Relaxed structures from a DFT study of these cases:
- an O vacancy with 2 N in place of 2 O beside it near the interface of amorphous HfO2 on amorphous SiO2
- an O vacancy near the interface of amorphous HfO2 on amorphous SiO2

They can include metastable forms and reference structures, such as a clean host or a free molecule. Learned potentials proposed many of the starting structures, and made any amorphous part.

A periodic cell (Hf40N2O147Si35, charge +5, net moment 1 μB), relaxed in r2SCAN:
224
Lattice="11 0 0 0 11 0 0 0 24.3671" pbc="T T T"
Hf 8.028 7.33 0.032
Si 8.022 2.284 0.178
O 7.032 3.6 0.228
Hf 3.22 10.689 0.197
O 0.719 8.577 0.432
O 1.179 3.252 0.536
Hf 4.345 7.554 0.792
O 7.059 1.137 0.919
O 9.357 2.73 1.033
Hf 10.625 4.648 1.054
O 8.764 5.707 1.22
O 6.253 8.04 1.239
Hf 10.777 10.192 1.208
O 1.55 0.187 1.357
O 9.018 8.61 1.411
Hf 7.279 9.981 1.474
O 3.928 0.797 1.845
O 3.33 9.157 1.903
O 9.12 0.095 2.009
Hf 2.233 2.105 1.98
O 4.212 3.259 2.341
O 0.574 5.952 2.314
O 3.437 6.613 2.394
Hf 5.699 1.849 2.465
Hf 7.822 4.866 2.816
O 7.425 2.879 2.892
O 5.782 10.668 2.867
O 0.305 1.665 3.005
Hf 9.304 1.856 3.045
O 0.24 9.037 2.951
Hf 1.726 7.612 3.142
O 9.786 4.144 3.17
O 1.775 3.645 3.352
O 5.885 5.404 3.351
O 7.649 9.233 3.37
Hf 3.878 4.905 3.486
Hf 9.386 8.267 3.466
Hf 3.723 10.415 3.461
O 8.232 6.59 3.92
O 2.776 1.136 4.064
Hf 0.322 5.04 4.291
O 8.286 0.598 4.42
O 5.648 1.565 4.469
O 2.844 8.722 4.491
O 2.197 5.976 4.564
O 10.922 7.105 4.568
Hf 6.686 10.237 4.8
Hf 1.129 2.066 4.883
O 9.958 2.384 5.211
O 7.412 4.399 5.218
Hf 6.588 6.3 5.214
O 3.876 3.735 5.254
O 6.1 8.287 5.318
O 4.631 10.35 5.323
O 0.275 0.192 5.482
O 4.529 6.259 5.522
O 9.25 8.958 5.46
O 1.232 3.872 5.838
Hf 4.409 1.89 5.91
O 10.043 5.234 5.961
Hf 9.271 0.417 6.139
Hf 4.178 8.323 6.074
Hf 8.816 3.681 6.309
Hf 9.938 7.318 6.378
Hf 2.807 5.173 6.452
O 2.305 1.451 6.61
O 7.387 10.618 6.716
O 7.936 6.623 6.882
Hf 1.175 10.525 7.107
O 8.385 1.894 7.232
O 5.884 2.742 7.239
O 0.399 8.51 7.163
O 2.785 9.365 7.348
O 3.342 6.859 7.644
O 4.622 0.713 7.74
O 1.067 5.854 7.692
O 3.469 3.857 7.876
O 5.101 8.751 7.936
O 10.419 10.992 7.958
Hf 6.748 0.878 8.197
O 5.687 5.694 8.303
O 9.021 4.221 8.375
Hf 2.382 2.219 8.523
Hf 1.643 7.68 8.548
O 0.72 3.081 8.841
Hf 7.725 6.074 8.835
Hf 5.334 3.714 8.869
O 2.074 0.264 8.955
Hf 10.899 4.837 9.05
O 9.729 6.744 8.998
Hf 3.963 10.222 8.962
Hf 4.859 7.328 9.269
O 8.525 0.913 9.583
O 6.052 10.459 9.562
O 6.894 7.632 9.713
O 3.131 8.402 9.732
O 6.399 2.212 9.764
O 0.435 9.021 9.832
O 3.847 2.502 9.934
O 7.059 4.517 9.994
Hf 10.223 10.857 9.964
Hf 8.321 2.923 10.1
O 0.976 6.231 10.309
O 9.063 9.312 10.703
O 10.055 3.991 10.819
N 3.782 5.703 10.825
Hf 10.302 7.639 10.762
Hf 7.026 9.392 10.946
O 10.716 1.272 11.241
O 5.063 8.463 11.207
O 3.868 10.771 11.223
N 3.795 4.678 11.389
Hf 4.155 1.719 11.707
O 8.77 6.681 11.692
Si 4.114 9.407 12.139
O 7.271 10.972 12.089
O 8.298 2.427 12.183
Hf 1.855 5.857 12.261
O 2.476 2.188 12.516
Hf 10.324 2.764 12.472
O 0.4 7.259 12.575
O 5.744 2.012 12.789
O 2.775 8.82 12.829
Si 7.215 1.349 12.907
O 7.069 8.215 12.893
Si 8.201 7.04 13.143
O 0.748 4.438 13.242
O 5.091 9.841 13.385
O 3.132 6.292 13.609
O 2.021 0.011 13.8
Si 1.823 1.592 13.903
O 0.263 1.942 13.971
O 7.61 5.808 13.985
O 9.331 7.814 14.027
Si 10.905 7.573 14.143
Si 6.118 8.825 14.148
Si 2.158 9.488 14.226
O 7.715 1.123 14.419
O 9.541 4.163 14.456
O 5.326 7.515 14.634
O 0.712 8.868 14.574
Si 0.097 4.656 14.801
O 4.924 4.826 14.824
Si 4.24 6.3 14.804
O 0.269 6.256 14.985
O 2.708 2.212 15.064
O 7.172 9.605 15.07
Si 8.205 4.881 15.188
O 3.098 9.298 15.493
Si 7.841 0.017 15.61
O 7.101 3.869 15.764
O 0.613 3.944 16.111
Si 5.503 3.967 16.103
O 9.382 10.975 16.105
O 3.494 6.487 16.214
O 4.921 2.471 16.285
O 8.805 5.791 16.366
Si 3.396 1.986 16.515
O 7.026 0.405 16.935
O 0.42 1.414 16.95
O 3.181 0.474 16.991
Si 3.484 9.896 16.958
O 5.068 9.786 17.078
Si 10.074 0.63 17.439
Si 0.944 2.911 17.352
O 5.052 4.761 17.449
O 2.549 2.923 17.528
Si 4.291 6.193 17.607
O 5.475 7.269 17.738
Si 6.284 10.381 17.934
Si 8.947 5.787 17.995
O 2.764 9.057 18.112
O 9.179 1.761 18.2
O 10.327 6.52 18.384
O 7.169 9.097 18.391
O 8.791 4.282 18.514
O 10.331 10.482 18.545
O 0.215 3.351 18.716
O 7.785 6.581 18.719
O 3.245 6.47 18.795
Si 6.613 7.634 18.814
Si 9.652 3.052 19.067
O 5.892 0.174 19.277
Si 2.69 7.937 19.282
O 1.171 7.804 19.701
Si 10.681 7.241 19.793
Si 9.794 10.136 20.044
O 9.753 8.525 20.165
O 6.022 7.508 20.311
O 8.33 10.746 20.352
Si 6.859 0.375 20.558
O 3.583 8.412 20.563
O 9.437 2.845 20.659
O 6.972 1.956 20.843
O 10.507 6.121 20.97
O 10.814 10.824 21.116
Si 4.743 7.538 21.292
Si 8.14 2.753 21.615
O 4.089 6.106 21.667
O 6.135 10.66 21.816
O 7.627 4.216 22.076
Si 10.676 6.518 22.53
O 1.03 7.471 22.479
Si 0.345 0.285 22.553
O 0.905 1.823 22.555
O 2.529 4.043 22.712
O 5.34 8.26 22.651
O 5.103 4.045 22.908
Si 3.824 5.042 22.871
O 1.66 10.254 22.922
O 8.43 1.949 23.021
O 9.394 7.344 23.04
Si 6.071 9.667 23.05
Si 6.592 4.518 23.286
Si 1.551 8.624 23.434
Si 1.893 2.753 23.45
O 10.857 5.308 23.608
O 6.666 6.05 23.726
O 3.121 8.615 23.845
O 7.499 9.364 23.782
O 10.372 10.974 23.785
O 2.98 1.735 24.131
O 3.775 5.904 24.236
O 5.205 10.293 24.293

A periodic cell (Hf40N2O147Si35, charge +4), relaxed in r2SCAN:
224
Lattice="11 0 0 0 11 0 0 0 24.3671" pbc="T T T"
Hf 8.009 7.347 0.049
Si 7.996 2.298 0.179
O 7.025 3.625 0.201
Hf 3.21 10.692 0.223
O 0.714 8.583 0.467
O 1.145 3.261 0.55
Hf 4.32 7.565 0.827
O 7.029 1.16 0.921
O 9.325 2.745 1.044
Hf 10.59 4.649 1.081
O 8.729 5.721 1.233
O 6.229 8.048 1.245
Hf 10.748 10.196 1.233
O 1.514 0.194 1.354
O 8.998 8.623 1.433
Hf 7.266 10.012 1.496
O 3.92 0.803 1.85
O 3.348 9.198 1.9
O 9.086 0.113 2.016
Hf 2.206 2.095 2
O 4.169 3.265 2.345
O 0.532 5.956 2.339
O 3.379 6.647 2.407
Hf 5.662 1.861 2.514
Hf 7.776 4.879 2.828
O 7.383 2.892 2.895
O 5.792 10.724 2.904
O 0.249 1.696 3.009
O 0.196 9.05 2.983
Hf 9.264 1.876 3.066
O 9.747 4.158 3.183
Hf 1.67 7.62 3.189
O 5.833 5.421 3.341
O 1.751 3.66 3.357
O 7.623 9.24 3.384
Hf 3.822 4.919 3.467
Hf 9.349 8.262 3.502
Hf 3.699 10.433 3.487
O 8.191 6.59 3.927
O 2.649 1.097 3.979
Hf 0.289 5.038 4.319
O 8.255 0.615 4.44
O 5.543 1.627 4.53
O 2.798 8.739 4.493
O 2.162 5.992 4.579
O 10.887 7.103 4.601
Hf 6.678 10.222 4.846
Hf 1.103 2.073 4.891
O 9.914 2.427 5.239
O 3.864 3.833 5.244
O 7.37 4.389 5.181
Hf 6.549 6.298 5.23
O 4.643 10.284 5.292
O 6.131 8.276 5.362
O 0.231 0.23 5.494
O 4.503 6.302 5.544
O 9.192 8.927 5.496
O 1.223 3.883 5.84
O 10.016 5.231 5.999
Hf 4.466 2.099 6.061
Hf 4.175 8.351 6.085
Hf 9.234 0.476 6.173
Hf 8.748 3.72 6.339
Hf 9.909 7.311 6.436
Hf 2.786 5.216 6.474
O 2.333 1.483 6.582
O 7.363 10.672 6.757
O 7.891 6.56 6.896
Hf 1.141 10.523 7.097
O 0.382 8.53 7.169
O 8.355 1.937 7.259
O 2.766 9.395 7.315
O 5.89 2.841 7.378
O 1.042 5.891 7.642
O 4.65 0.734 7.711
O 3.332 6.883 7.668
O 3.464 3.822 7.849
O 5.076 8.818 7.917
O 10.378 0.002 7.957
Hf 6.722 0.951 8.246
O 8.955 4.249 8.416
O 5.659 5.713 8.387
Hf 2.333 2.228 8.512
Hf 1.642 7.706 8.558
O 0.667 3.107 8.773
O 2.021 0.27 8.911
Hf 7.695 6.081 8.876
O 9.705 6.789 8.934
Hf 3.944 10.262 8.935
Hf 10.87 4.866 9.012
Hf 5.238 3.794 9.109
Hf 4.862 7.378 9.295
O 8.514 0.976 9.615
O 6.03 10.504 9.596
O 6.913 7.697 9.682
O 3.123 8.498 9.717
O 0.424 9.052 9.827
O 6.352 2.249 9.883
O 3.803 2.33 9.914
Hf 10.213 10.88 9.963
O 7.029 4.565 10.106
Hf 8.298 2.974 10.165
O 0.939 6.28 10.208
N 3.655 6.033 10.702
Hf 10.318 7.644 10.745
O 9.066 9.331 10.71
O 10.063 4.002 10.804
N 3.671 4.801 10.771
Hf 7.034 9.415 10.946
O 10.778 1.283 11.213
O 5.098 8.439 11.216
O 3.857 10.714 11.246
O 8.761 6.654 11.62
Hf 4.215 1.636 11.698
Hf 2.037 5.824 12.104
Si 4.133 9.356 12.145
O 7.298 10.979 12.112
O 8.348 2.432 12.228
O 2.567 2.149 12.532
Hf 10.401 2.771 12.462
O 0.458 7.197 12.498
O 5.779 2.014 12.815
O 2.817 8.734 12.844
Si 7.251 1.355 12.933
O 7.109 8.188 12.881
Si 8.235 6.999 13.094
O 0.803 4.367 13.185
O 5.12 9.799 13.387
O 3.236 6.174 13.552
O 2.067 10.955 13.765
Si 1.876 1.539 13.888
O 0.313 1.876 13.943
O 9.393 7.758 13.947
O 7.666 5.765 13.955
Si 10.972 7.505 14.053
Si 6.158 8.783 14.137
Si 2.185 9.437 14.213
O 7.735 1.101 14.448
O 9.603 4.131 14.437
O 0.74 8.811 14.534
O 5.376 7.467 14.626
Si 0.183 4.617 14.73
O 5.007 4.77 14.821
Si 4.304 6.232 14.769
O 0.327 6.213 14.937
O 2.747 2.135 15.074
O 7.203 9.566 15.07
Si 8.27 4.849 15.166
O 3.116 9.28 15.493
Si 7.865 10.979 15.617
O 7.172 3.836 15.767
O 0.675 3.912 16.064
Si 5.571 3.924 16.106
O 9.406 10.941 16.116
O 3.542 6.427 16.174
O 4.967 2.435 16.298
O 8.849 5.774 16.347
Si 3.437 1.95 16.524
O 7.051 0.354 16.947
O 0.446 1.395 16.939
O 3.219 0.446 17.029
Si 3.498 9.865 16.96
O 5.08 9.743 17.097
Si 0.978 2.896 17.319
Si 10.104 0.612 17.438
O 5.105 4.729 17.444
O 2.582 2.899 17.521
Si 4.316 6.15 17.58
O 5.483 7.24 17.744
Si 6.295 10.344 17.948
Si 8.976 5.769 17.976
O 2.75 9.014 18.087
O 9.208 1.742 18.199
O 10.347 6.501 18.395
O 7.169 9.062 18.429
O 8.816 4.263 18.497
O 10.369 10.474 18.553
O 0.241 3.344 18.682
O 7.805 6.555 18.694
O 3.251 6.425 18.756
Si 6.621 7.589 18.824
Si 9.683 3.04 19.054
O 5.908 0.162 19.279
Si 2.707 7.891 19.256
O 1.201 7.75 19.721
Si 10.698 7.22 19.806
Si 9.82 10.13 20.048
O 9.786 8.519 20.165
O 6.041 7.423 20.323
O 8.35 10.734 20.341
O 3.625 8.395 20.506
Si 6.884 0.374 20.552
O 9.466 2.846 20.651
O 7.007 1.957 20.817
O 10.497 6.118 20.994
O 10.823 10.825 21.129
Si 4.753 7.528 21.289
Si 8.163 2.757 21.606
O 4.049 6.128 21.695
O 6.164 10.682 21.821
O 7.637 4.221 22.046
O 1.009 7.479 22.504
Si 0.338 0.283 22.575
O 0.891 1.824 22.577
Si 10.654 6.529 22.555
O 5.339 8.289 22.624
O 2.521 4.049 22.743
O 5.109 4.063 22.872
Si 3.82 5.047 22.893
O 1.651 10.252 22.943
O 8.428 1.963 23.023
O 9.379 7.369 23.054
Si 6.067 9.685 23.052
Si 6.599 4.535 23.254
Si 1.872 2.761 23.478
Si 1.538 8.626 23.464
O 10.826 5.319 23.632
O 6.679 6.07 23.678
O 7.484 9.381 23.802
O 10.352 10.959 23.794
O 3.112 8.604 23.857
O 2.96 1.745 24.154
O 3.801 5.891 24.27
O 5.187 10.315 24.277

A periodic cell (Hf40N2O147Si35, charge +5, net moment 1 μB), relaxed in r2SCAN:
224
Lattice="11 0 0 0 11 0 0 0 24.3671" pbc="T T T"
Hf 8.024 7.343 0.033
Si 8.004 2.3 0.186
O 7.021 3.62 0.232
Hf 3.22 10.715 0.186
O 0.707 8.604 0.425
O 1.176 3.257 0.533
Hf 4.341 7.585 0.782
O 7.043 1.158 0.931
O 9.345 2.744 1.033
Hf 10.629 4.652 1.053
O 8.767 5.726 1.226
O 6.251 8.052 1.236
Hf 10.775 10.224 1.204
O 1.552 0.208 1.331
O 9.012 8.626 1.405
Hf 7.265 9.998 1.472
O 3.933 0.819 1.833
O 3.323 9.179 1.893
O 9.104 0.104 2.002
Hf 2.23 2.113 1.984
O 0.593 5.95 2.299
O 4.212 3.288 2.354
O 3.446 6.641 2.391
Hf 5.692 1.874 2.485
Hf 7.843 4.886 2.827
O 7.42 2.903 2.905
O 0.237 9.059 2.937
O 5.778 10.687 2.871
O 0.291 1.649 2.991
Hf 9.298 1.863 3.042
Hf 1.713 7.626 3.127
O 9.793 4.154 3.17
O 1.74 3.632 3.358
O 5.915 5.421 3.366
Hf 9.379 8.287 3.444
O 7.637 9.24 3.366
Hf 3.917 4.956 3.488
Hf 3.721 10.43 3.455
O 8.248 6.604 3.946
O 2.741 1.125 4.023
Hf 0.343 5.037 4.283
O 8.277 0.608 4.417
O 5.624 1.568 4.486
O 10.932 7.119 4.527
O 2.83 8.73 4.478
O 2.202 5.982 4.566
Hf 6.675 10.24 4.802
Hf 1.134 2.06 4.879
O 9.977 2.378 5.193
O 3.886 3.748 5.228
O 7.444 4.406 5.261
Hf 6.607 6.295 5.255
O 6.111 8.279 5.32
O 4.627 10.329 5.316
O 9.283 9.012 5.438
O 0.293 0.184 5.481
O 4.531 6.255 5.468
O 1.247 3.868 5.844
Hf 4.441 1.955 5.961
O 10.085 5.248 5.967
Hf 4.175 8.316 6.036
Hf 9.283 0.386 6.117
Hf 8.869 3.67 6.314
Hf 9.965 7.346 6.333
Hf 2.824 5.15 6.441
O 2.322 1.448 6.614
O 7.385 10.617 6.716
O 8.013 6.692 6.859
Hf 1.201 10.529 7.106
O 8.419 1.879 7.218
O 5.921 2.725 7.238
O 0.429 8.488 7.159
O 2.794 9.34 7.357
O 3.383 6.848 7.604
O 4.615 0.732 7.785
O 3.533 3.794 7.824
O 1.144 5.807 7.765
O 5.126 8.766 7.893
O 10.436 10.971 7.949
O 5.815 5.699 8.129
Hf 6.773 0.892 8.194
O 9.071 4.207 8.385
Hf 1.675 7.663 8.548
Hf 2.449 2.198 8.553
Hf 7.789 6.078 8.786
O 0.795 3.072 8.888
Hf 5.378 3.763 8.893
Hf 3.986 10.195 8.947
O 2.096 0.247 8.963
O 9.777 6.725 9.012
Hf 10.945 4.816 9.101
Hf 4.929 7.304 9.182
O 8.556 0.936 9.582
O 6.07 10.453 9.568
O 6.432 2.24 9.746
O 6.942 7.619 9.679
O 3.183 8.323 9.723
O 0.464 9.011 9.834
O 3.88 2.534 10.013
O 7.089 4.557 9.982
Hf 10.24 10.847 9.951
Hf 8.336 2.936 10.107
N 4.149 5.328 10.305
O 0.951 6.216 10.392
O 9.066 9.316 10.678
Hf 10.306 7.647 10.762
O 10.077 3.951 10.855
Hf 7.031 9.367 10.943
N 3.322 5.139 11.088
O 5.092 8.393 11.191
O 3.837 10.68 11.186
O 10.742 1.227 11.261
Hf 4.118 1.615 11.719
O 8.802 6.693 11.745
Si 4.108 9.321 12.105
O 7.275 10.948 12.09
O 8.292 2.405 12.189
Hf 1.709 5.84 12.384
O 2.475 2.211 12.537
Hf 10.32 2.697 12.493
O 0.355 7.336 12.606
O 5.722 1.985 12.75
O 2.773 8.757 12.833
Si 7.198 1.33 12.895
O 7.077 8.208 12.908
Si 8.205 7.04 13.186
O 0.679 4.367 13.305
O 5.075 9.808 13.345
O 3.141 6.208 13.597
O 2.109 -0.001 13.767
Si 1.829 1.573 13.912
O 0.256 1.855 13.986
O 7.6 5.802 14.014
O 9.303 7.818 14.114
Si 6.098 8.812 14.14
Si 10.882 7.612 14.185
Si 2.18 9.473 14.219
O 7.67 1.122 14.42
O 9.504 4.142 14.529
O 5.307 7.495 14.614
O 0.718 8.895 14.605
O 4.933 4.8 14.848
Si 4.24 6.266 14.8
Si 0.048 4.644 14.857
O 0.29 6.252 14.953
O 2.682 2.212 15.086
O 7.126 9.609 15.075
Si 8.177 4.883 15.234
O 3.116 9.28 15.488
Si 7.803 0.019 15.613
O 7.088 3.869 15.829
Si 5.486 3.951 16.142
O 9.347 10.983 16.104
O 0.593 3.955 16.164
O 3.491 6.474 16.208
O 4.904 2.453 16.308
O 8.791 5.813 16.39
Si 3.376 1.973 16.532
O 6.995 0.406 16.942
O 3.158 0.457 16.985
O 0.393 1.411 16.96
Si 3.471 9.882 16.96
O 5.05 9.77 17.105
Si 10.041 0.631 17.442
Si 0.929 2.897 17.385
O 5.013 4.743 17.479
O 2.533 2.902 17.555
Si 4.277 6.19 17.611
O 5.481 7.245 17.733
Si 6.268 10.377 17.947
Si 8.943 5.797 18.02
O 2.73 9.051 18.104
O 9.154 1.765 18.207
O 10.323 6.534 18.394
O 7.16 9.094 18.393
O 8.796 4.287 18.524
O 10.295 10.479 18.543
O 0.206 3.327 18.755
O 3.231 6.481 18.795
O 7.783 6.583 18.756
Si 6.604 7.632 18.82
Si 9.636 3.047 19.085
O 5.874 0.172 19.287
Si 2.675 7.944 19.287
O 1.16 7.814 19.718
Si 10.671 7.253 19.808
Si 9.774 10.145 20.051
O 9.741 8.534 20.18
O 6.004 7.521 20.313
O 8.308 10.749 20.363
Si 6.838 0.382 20.568
O 3.573 8.43 20.559
O 9.415 2.842 20.674
O 6.949 1.964 20.846
O 10.499 6.128 20.978
O 10.798 10.847 21.108
Si 4.728 7.553 21.294
Si 8.115 2.758 21.625
O 4.071 6.122 21.663
O 6.111 10.673 21.826
O 7.608 4.225 22.076
Si 0.335 0.305 22.545
O 0.898 1.842 22.547
Si 10.673 6.529 22.537
O 1.026 7.481 22.483
O 2.514 4.064 22.712
O 5.329 8.27 22.655
O 5.088 4.066 22.914
Si 3.809 5.062 22.874
O 1.647 10.272 22.906
O 8.402 1.955 23.029
O 9.392 7.355 23.043
Si 6.066 9.673 23.055
Si 6.578 4.534 23.291
Si 1.888 2.767 23.445
Si 1.541 8.647 23.428
O 10.853 5.315 23.608
O 6.661 6.067 23.724
O 3.112 8.643 23.835
O 7.498 9.375 23.776
O 10.362 10.997 23.779
O 2.986 1.753 24.11
O 3.762 5.933 24.234
O 5.209 10.29 24.308

A periodic cell (Hf40N2O147Si35, charge +6), relaxed in r2SCAN:
224
Lattice="11 0 0 0 11 0 0 0 24.3671" pbc="T T T"
Si 8.027 2.328 0.222
Hf 3.252 10.707 0.181
O 7.098 3.718 0.357
O 0.747 8.619 0.382
O 1.238 3.251 0.508
Hf 4.379 7.571 0.786
O 7.045 1.196 0.935
O 9.379 2.769 1.039
Hf 10.716 4.672 0.993
O 8.889 5.78 1.077
O 6.286 8.077 1.21
Hf 10.803 10.229 1.179
O 1.591 0.204 1.338
O 9.043 8.649 1.332
Hf 7.271 10.004 1.436
O 3.956 0.807 1.849
O 3.342 9.151 1.894
O 9.127 0.12 1.972
Hf 2.265 2.118 1.97
O 0.655 5.95 2.26
O 4.221 3.265 2.356
O 3.5 6.615 2.406
Hf 5.714 1.873 2.5
Hf 7.861 4.854 2.543
O 7.467 2.901 2.945
O 0.248 9.03 2.894
O 5.805 10.668 2.869
O 0.334 1.658 2.986
Hf 9.325 1.859 3.042
O 9.792 4.191 3.102
Hf 1.744 7.616 3.106
O 5.97 5.304 3.321
O 7.656 9.191 3.298
O 1.777 3.635 3.357
Hf 9.394 8.224 3.355
Hf 3.755 10.413 3.444
Hf 3.925 4.927 3.512
O 8.249 6.49 3.808
O 2.81 1.122 4.096
Hf 0.331 5.039 4.25
O 8.293 0.571 4.392
O 5.663 1.565 4.472
O 10.926 7.104 4.468
O 2.854 8.723 4.468
O 2.196 5.974 4.571
Hf 6.729 10.166 4.773
Hf 1.145 2.066 4.869
Hf 6.641 6.225 5.129
O 9.969 2.369 5.162
O 3.848 3.668 5.265
O 6.109 8.229 5.278
O 9.24 8.966 5.331
O 4.666 10.33 5.313
O 4.556 6.18 5.387
O 0.289 0.182 5.452
O 7.296 4.401 5.647
O 1.205 3.873 5.845
Hf 4.391 1.806 5.891
O 10.061 5.272 5.913
Hf 4.192 8.26 5.994
Hf 9.282 0.407 6.102
Hf 9.933 7.353 6.268
Hf 8.899 3.666 6.351
Hf 2.817 5.097 6.432
O 2.278 1.437 6.642
O 7.421 10.574 6.694
O 8.009 6.742 6.86
O 0.403 8.475 7.092
Hf 1.197 10.533 7.075
O 8.413 1.868 7.237
O 5.865 2.601 7.218
O 2.777 9.311 7.343
O 3.384 6.848 7.5
O 4.582 0.652 7.774
O 3.495 3.818 7.899
O 1.167 5.778 7.894
O 5.135 8.744 7.856
O 10.443 10.948 7.922
Hf 6.754 0.796 8.183
O 5.721 5.652 8.22
O 9.124 4.179 8.383
Hf 1.685 7.681 8.453
Hf 2.432 2.18 8.578
Hf 7.785 6.024 8.734
Hf 5.388 3.648 8.801
O 0.777 3.022 8.932
O 2.087 0.217 8.975
Hf 3.952 10.159 8.953
O 9.753 6.624 9.118
Hf 4.955 7.311 9.131
Hf 10.953 4.777 9.222
O 8.53 0.823 9.556
O 6.039 10.374 9.572
O 6.419 2.144 9.724
O 6.953 7.558 9.688
O 3.185 8.242 9.694
O 0.456 8.926 9.782
O 7.095 4.455 9.895
Hf 10.229 10.784 9.925
O 3.881 2.551 10.04
Hf 8.335 2.843 10.06
O 0.908 6.05 10.652
O 9.056 9.271 10.695
N 4.26 5.46 10.763
Hf 10.286 7.624 10.79
O 10.021 3.852 10.883
Hf 7.015 9.314 10.961
O 5.076 8.342 11.223
O 3.804 10.618 11.18
O 10.704 1.143 11.251
N 3.438 5.016 11.331
Hf 4.089 1.552 11.718
O 8.854 6.682 11.892
O 8.24 2.339 12.146
Si 4.096 9.283 12.133
O 7.225 10.903 12.093
O 2.455 2.175 12.525
Hf 10.263 2.596 12.504
Hf 1.485 5.898 12.629
O 0.318 7.567 12.635
O 5.676 1.956 12.747
Si 7.151 1.295 12.88
O 2.765 8.748 12.89
O 7.084 8.213 12.968
O 0.636 4.224 13.316
Si 8.206 7.056 13.299
O 5.064 9.809 13.354
O 3.165 6.195 13.53
O 2.161 0.004 13.823
Si 1.816 1.57 13.922
O 0.229 1.76 13.985
O 7.587 5.824 14.124
Si 10.854 7.713 14.223
Si 6.079 8.83 14.178
O 9.276 7.835 14.278
Si 2.207 9.481 14.281
O 7.637 1.127 14.406
O 9.444 4.045 14.447
O 5.283 7.506 14.634
O 0.359 6.197 14.667
O 0.751 8.907 14.745
Si 10.967 4.574 14.833
O 4.94 4.813 14.85
Si 4.221 6.265 14.777
O 2.636 2.294 15.076
O 7.089 9.641 15.123
Si 8.186 4.818 15.252
O 3.164 9.283 15.527
Si 7.78 0.061 15.632
O 7.069 3.896 15.923
O 9.328 0.062 16.111
O 3.398 6.455 16.146
O 0.538 4.006 16.174
Si 5.454 3.997 16.181
O 4.856 2.506 16.345
O 9.067 5.611 16.343
Si 3.319 2.034 16.529
O 3.053 0.514 16.949
O 7.008 0.485 16.97
O 0.354 1.484 16.997
Si 3.447 9.956 16.984
O 5.022 9.94 17.129
Si 0.891 2.965 17.414
Si 9.99 0.721 17.465
O 4.977 4.841 17.483
O 2.495 2.975 17.556
Si 4.15 6.242 17.582
O 5.25 7.407 17.746
Si 8.957 5.836 17.972
Si 6.245 10.491 17.985
O 2.718 9.117 18.125
O 9.125 1.887 18.221
O 7.642 6.655 18.264
O 10.266 6.666 18.387
O 7.074 9.17 18.434
O 10.217 10.557 18.557
O 8.762 4.426 18.702
O 3.057 6.486 18.734
Si 6.517 7.675 18.709
O 0.178 3.434 18.773
Si 9.618 3.141 19.139
O 5.868 0.31 19.311
Si 2.642 7.98 19.276
O 1.125 7.958 19.735
Si 10.652 7.349 19.805
Si 9.735 10.207 20.07
O 6.078 7.396 20.242
O 9.678 8.593 20.194
O 8.287 10.84 20.411
O 3.636 8.374 20.506
Si 6.823 0.492 20.599
O 9.435 2.882 20.727
O 6.944 2.074 20.882
O 10.542 6.171 20.928
O 10.809 10.867 21.102
Si 4.804 7.512 21.235
Si 8.129 2.826 21.668
O 4.169 6.084 21.653
O 6.082 10.777 21.846
O 7.664 4.294 22.171
Si 0.383 0.313 22.526
O 0.96 1.843 22.519
Si 10.758 6.53 22.49
O 1.114 7.473 22.451
O 5.4 8.298 22.558
O 2.586 4.044 22.684
Si 3.862 5.054 22.876
O 1.696 10.275 22.88
O 5.145 4.059 23.006
O 9.476 7.362 22.991
Si 6.079 9.707 23.017
O 8.38 1.996 23.061
Si 1.954 2.755 23.419
Si 6.614 4.586 23.368
Si 1.602 8.648 23.399
O 10.952 5.306 23.541
O 7.526 9.417 23.72
O 10.413 0.029 23.767
O 6.646 6.119 23.795
O 3.172 8.646 23.822
O 3.038 1.736 24.103
O 3.761 5.945 24.219
Hf 8.084 7.412 24.305
O 5.245 10.28 24.313
